Computed values

According to r2SCAN with HSE06 band edges, Zr on La's site in pyrochlore La2Hf2O7 in Fd-3m has a 300 K emission peak width (FWHM) for capture of a VBM hole by the 0 charge state of 0.57 eV.
According to r2SCAN meta-GGA, a (110)-oriented Mn3As surface in Cmcm (Mn termination above As) has a WF of 3.90 eV.
According to HSE06 hybrid DFT, a (001)-oriented Y4C7 surface in P21/c (Y termination above 2 C, from the bulk band edges) has an EA of 2.09 eV.
At the r2SCAN meta-GGA level, a neutral N vacancy in Hf5Al3N in P63/mcm (N-rich regime) shows an E_form of 3.59 eV.